First-principles data

RPBE on r2SCAN geometries gives Nb-site Zr in amorphous Ni$_{60}$Nb$_{40}$ (sample mean, one value per site) (remark: not checked against measurements; a learned potential made the glass; only 2 sites gave a value) an E$_{sub}$ with μ_Zr and μ_Nb set to the bulk elements of -0.42 eV.
r²SCAN gives amorphous ZrB$_2$ with one Zr atom replaced by V (sample mean, one value per site) (remark: not checked against measurements; a learned potential made the glass) an E$_{sub}$ with μ_V and μ_Zr set to the bulk elements of 0.88 eV.
rev-vdW-DF2 gives Ta in place of one Si atom 5.3 Å below the Si-terminated ZrSi2(021) surface (axes c < a < b, Ta relaxes off the site) (remark: this method missed its lab check on pure metals) an E$_{sub}$ (Ta replacing Si, solid Ta and Si as references) of 2.82 eV.
rev-vdW-DF2 predicts that Zr in place of one Mo atom in the top plane of the Mo(111) surface (remark: this method missed its lab check on pure metals) has an E$_{sub}$ (Zr replacing Mo, solid Zr and Mo as references) of -1.06 eV and a segregation energy relative to the equivalent site 5.2 Å below the surface (negative if this site is favored) of -1.12 eV.
BEEF-vdW on rescaled rev-vdW-DF2 geometries gives substitutional Zr on the Ta site 0.6 Å below the N-terminated ε-TaN(10-11) surface (remark: the same calculation in rev-vdW-DF2 missed its lab check on pure metals) an E$_{sub}$ (Zr replacing Ta, solid Zr and Ta as references) of -1.49 eV and a segregation energy relative to the equivalent site 3.7 Å below the surface (negative if this site is favored) of -0.37 eV.
r²SCAN gives Ir-site Zr in amorphous Ir$_{45}$Ta$_{55}$ (sample mean, one value per site) (remark: not checked against measurements; a learned potential made the glass; only 2 sites gave a value) an E$_{sub}$ with μ_Zr and μ_Ir set to the bulk elements of 1.21 eV.
RPBE on rescaled rev-vdW-DF2 geometries gives H_Si in tetragonal MoSi$_2$(110) (Mo/Si termination, site depth 4.5 Å) (H at the side of the vacancy, vacancy formation included) (remark: the same calculation in rev-vdW-DF2 missed its lab check on pure metals) a substitutional energy of H in place of Si (H from ½ H$_2$ gas, Si to bulk Si) of 2.29 eV.
rev-vdW-DF2 gives H in place of one Cu atom 2.5 Å below the Cu(110) surface (H sits at the side of the vacancy, whose formation is included) (remark: this method missed its lab check on pure metals) a substitutional energy of H in place of Cu (H from ½ H$_2$ gas, Cu to bulk Cu) of 1.21 eV and a segregation energy relative to the equivalent site 3.7 Å below the surface (negative if this site is favored) of -0.11 eV.
rev-vdW-DF2 predicts that one zirconium atom incorporated on the aluminum sublattice of CoAl at 4.1 Å below the Al/Co-terminated (110) face (remark: this method missed its lab check on pure metals) has an E$_{sub}$ (Zr replacing Al, solid Zr and Al as references) of 0.86 eV.
BEEF-vdW on rescaled rev-vdW-DF2 geometries gives one Al_N substitutional defect at 2.1 Å depth under the TiN(100) surface (remark: the same calculation in rev-vdW-DF2 missed its lab check on pure metals; metastable, as a structure with a displaced host atom lies over 1 eV lower) a substitution energy E$_{sub}$, Al on N site, μ_Al = μ(bulk Al), μ_N = μ(NH$_3$, gas) − 3/2 μ(H$_2$) of 7.23 eV.
rev-vdW-DF2 predicts that Ir in place of one Si atom in the top plane of the Si/Ti-terminated C54-TiSi2(131) surface (axes a < b < c) (remark: this method missed its lab check on pure metals; metastable, as a structure with a displaced host atom lies lower) has an E$_{sub}$ (Ir replacing Si, solid Ir and Si as references) of 0.63 eV and a segregation energy relative to the equivalent site 4.6 Å below the surface (negative if this site is favored) of -0.37 eV.
RPBE on rescaled rev-vdW-DF2 geometries predicts that Rh in place of one Ir atom 0.7 Å below the stepped Ir(211) surface (remark: the same calculation in rev-vdW-DF2 missed its lab check on pure metals) has an E$_{sub}$ (Rh replacing Ir, solid Rh and Ir as references) of -0.09 eV and a segregation energy relative to the equivalent site 4.6 Å below the surface (negative if this site is favored) of -0.02 eV.